We ran r2SCAN on the (100) surface of Y5PdAl4 (P4/mmm) (ending in 5 Y over PdAl4) and found that its electron work function is 3.37 eV.
We ran r2SCAN on the (010) surface of K2NaCo(CN)6 (P21/c) (N-terminated, with CN and C beneath, from the bulk band edges) and found that its ionisation energy is 8.28 eV.
We ran r2SCAN+rVV10 with HSE06 band edges on a missing Ti atom (VTi) in Ba2TiS4 (P21/m) and found that its full width at half maximum of the emission band at room temperature for electron capture at charge -1 is 0.58 eV.
When La incorporated on the Ca sublattice (LaCa) in rock-salt calcium selenide (Fm-3m) (in the growth that favours it most) is calculated with r2SCAN+rVV10 with HSE06 band edges, the midgap formation energy is -0.62 eV.